Computed values

Compound	System	Method	Shortest bond from adsorbate F to surface Ir [Å]
atomic F adsorbed on Ir(111), with a quarter layer of O in fcc hollows (2×2)	0.98/nm² coverage	RPBE	1.97